{"compound": "am-InGaZnO4", "system": "Ga atom (bonded to 5 O; 3.82 Å from the defect) at an O vacancy (charge 0; the missing O was bonded to 3 In and 1 Zn; nearest metals Zn at 1.6 Å, In at 1.6 Å, In at 2.3 Å, In at 2.5 Å and Ga at 3.6 Å)", "method": "DFT (r2SCAN)", "remark": "such values missed their lab check; a learned potential made the glass; the sign means little, as η is near 1", "NQCC C_Q for Ga-71 [MHz]": -13.7, "electric field gradient asymmetry parameter": 1}